Calculated properties

Ti2Nb2N3 (space group Pmma), (001) surface
functional: DFT-r2SCAN
surface formation energy: 1.77 J/m^2